DFT results

Within RPBE, diffusion of the Co vacancy along the coincidence interface of Si-terminated CoSi2(111) with Ti(0001) (near-coincidence match 7:12, rotated through 10.9°, Ti layer strained in plane by -2.2% and -2.2%) (remark: the same calculation in r2SCAN missed its lab check; an idealized interface; may depend on the cell's width; metastable, as the host can rebuild around the defect; not relaxed in its magnetic state; the interface was relaxed in a higher electronic state) is found to have a point-defect segregation energy from bulk CoSi$_2$ (negative if exothermic) of -0.26 eV.
Within HSE, the Pt-Ga compound Pt$_3$Ga [No. 140] (r²SCAN geometry) (remark: the lattice has imaginary phonons at 295 K in one or more functionals) is found to have a v$_F$ (Fermi-surface average) of 5.44 ×10⁵ m/s.
the bond scission of adsorbed MoOI$_3$ that gives MoI$_3$* and O* on molybdenum (110) was studied in harmonic transition-state theory on optB88-vdW//rev-vdW-DF2 (remark: the same calculation in rev-vdW-DF2 missed its lab check on barriers; a bond is so stretched that an adsorbate may be little more than its pieces; further bonds break past the saddle), where its log10 of the reverse rate constant in s⁻¹ at 300 °C, per site at unit coverages equals 8.4.
Within r²SCAN, the I1-type BSF on (0001) in gallium arsenide GaAs [No. 186] (image separation of 49 Å) (remark: not checked against measurements; a shift away from the gap comes only from the repetition) is found to have a calculated bandgap narrowing of 0.000 eV, a ΔE$_{VBM}$ (E$_{VBM}$ minus that of the perfect crystal) of -0.005 eV and a conduction band offset relative to the perfect crystal (positive upward) of -0.005 eV.
a free-standing (110) slab of tetragonal (P42/nmc) HfO$_2$ with 6 cation layers (hkl in the 3.6 × 3.6 × 5.2 Å cell setting, 1 H$_2$O/26 Å² adsorbed on each face) was studied in r2SCAN+rVV10 (remark: not checked against measurements; it may have no barrier to the lower form; sensitive to the arrangement of H; only metastable; the k-mesh can miss a band edge), where its electron affinity χ referenced to the bulk CBM on the side with the higher vacuum level equals 2.16 eV and its EA (bulk band edge, lower-vacuum-level surface) equals 2.14 eV.
A Zn atom (with a share of the trapped electrons; neighbours O at 1.90, 1.94 and 1.97 Å; nearest metal Zn at 3.04 Å; 2.55 Å from the defect) at an O vacancy (charge 0; the missing O was bonded to 3 In and 1 Zn; nearest metals In at 2.0 Å, In at 2.4 Å, Zn at 2.6 Å, In at 2.8 Å and Zn at 3.4 Å) in a-InZnO (In:Zn = 1:1) was studied in HSE06 ΔSCF on r2SCAN geometries (remark: not checked against measurements; a learned potential made the glass), where its Zn 2p core-level binding energy shift relative to the Zn average in the defect-free film equals 0.50 eV.
Within LAK on r2SCAN geometries, an O atom (bonded to 2 In and 2 Ga; 3.50 Å from the defect) at an O vacancy (charge 0; the missing O was bonded to 2 In, 1 Ga and 1 Zn; nearest metals In at 1.9 Å, In at 2.2 Å, Ga at 2.4 Å, Zn at 3.0 Å and Zn at 3.4 Å) in amorphous In-Ga-Zn oxide (In:Ga:Zn = 2:1:3) (remark: such values missed their lab check; a learned potential made the glass; includes a lasting rearrangement of the glass; the sign means little, as η is near 1) is found to have a ¹⁷O NMR quadrupolar coupling parameter C_Q of 1.42 MHz.
Within TASK, extra H atom at an interstitial site near the amorphous HfO$_2$/amorphous InGaZnO$_4$ interface (host a-InGaZnO$_4$, depth from interface 2: 5.4 Å, bonded neighbors: 1 O at q = +1, 1 O at q = -1) (remark: one site in one model; the H stays a proton, with its electrons on the stack's own atoms; its depth differs with its charge; the same calculation in HSE06 missed its lab check) is found to have a U_eff = E(q+1) + E(q−1) − 2E(q) at q = 0 of -2.61 eV.
A C atom (bonded to 3 H and C; 1.8 Å above the adsorbate-free surface's top heavy atom) of intact adsorbed Hf(MeCp)2Me(OMe) on dehydrated amorphous SiO$_2$ with strained, exposed Si sites and 1.4 free OH/nm² (coverage 0.69 × 10¹⁴ cm⁻²) was studied in r2SCAN on r2SCAN+rVV10 geometries (remark: one small patch, and a learned potential made the glass; the surface is metastable, as it has a lower form), where its Bader charge on C in the ground state equals 0.03 e, its Bader charge on C in the core-hole state, including the charge of the hole equals -1.13 e and its core-hole-induced increase in the adsorbate's Bader electron count (overestimates CT) equals 0.06.
Within DD-r2SCAN, a complex of Ga-site Ge and a Ga monovacancy in β-Ga$_2$O$_3$ [No. 12] (most stable geometry for each charge state) (remark: not checked against measurements) is found to have a lowest diagonal component of the elastic dipole tensor in its principal axes, for charge state -2 and a Fermi level at the valence band edge (positive if it swells the crystal) of -13.7 eV, a middle of the three eigenvalues of the elastic dipole P, charge state q = -2, Fermi level pinned at the VBM, P > 0 for expansion of 2.5 eV and a maximum eigenvalue of the elastic dipole tensor P$_{ij}$ for q = -2 and E$_F$ = E$_{VBM}$ (positive = expansive) of 7.1 eV.
the gas-phase abstraction Ru(PhEt)(chd) + OH → Ru(cyclo[C(CHCH3)CHCHCHCHCH])(chd) + H2O (PhEt: ethylbenzene, chd: 1,3-cyclohexadiene) was studied in ωB97X-D3(BJ), where its 298 K reaction entropy at 1 bar equals 12.7 J/(mol K) and its zero-point energy correction to the reaction enthalpy equals -3.6 kJ mol⁻¹.
Sn-substituted R3m InGaZnO$_4$ (Ga-site fraction 4%, dopant density 4.9×10²⁰ cm⁻³) (ordered uncharged dopants in a crystal with separate gallium and zinc layers, r2SCAN-optimized lattice of the undoped material, spin-orbit effects ignored) was studied in TASK on r2SCAN geometries (remark: the same calculation in HSE06 missed its lab check), where its optical band gap widening of the undoped host with the same number of electrons in the rigid-band model equals 0.721 eV, its optical effective mass of the undoped host in the rigid-band approximation at the same electron concentration equals 0.369 m_e and its bare plasma frequency ω$_p$ of the pristine host under rigid-band n-type doping to the same carrier density equals 1.35 eV.
wurtzite GaN co-doped with Zn (16.7% of cation sites) and Zr (16.7% of cation sites) (σ = 0, single SQS configuration, Ga$_{32}$Zn$_8$Zr$_8$N$_{48}$) was studied in r2SCAN+rVV10, where its average Born effective charge of N perpendicular to the c axis equals -2.79 e and its mean Born effective charge of nitrogen parallel to the c axis equals -2.95 e.
Ta(CH$_3$O)$_3$(a) → Ta(CH$_3$O)$_2$(a) + CH$_3$O(a) at the Si-terminated TaSi$_2$(10$\bar{1}$2) surface was studied in optB88-vdW//rev-vdW-DF2 (remark: this method puts whole depositions too far uphill; the surface itself rearranges), where its surface reaction energy ΔE, each adsorbate in its own cell equals -0.24 eV.
the tantalum antimonide Ta$_5$Sb$_4$ [No. 87] (r²SCAN geometry) was studied in GGA-PBEsol, where its v$_F$ (Fermi-surface average) equals 4.12 ×10⁵ m/s.
Within r2SCAN+rVV10, 5-atom Ag cluster on the Ru(0001) surface (best structure from the search, no reaction with the substrate) (remark: this method missed its lab check; the program warned about an electronic state) is found to have an energy gain per atom on clustering of isolated adatoms (positive if clustering is favorable) of 0.17 eV, an energy to remove one atom from the cluster as an isolated adatom of 0.29 eV, a formation energy per atom relative to the bulk metal of -0.01 eV, a binding energy per atom relative to free atoms (positive = bound) of 3.18 eV and a fragmentation energy into adsorbed clusters of 3 and 2 atoms of 0.39 eV.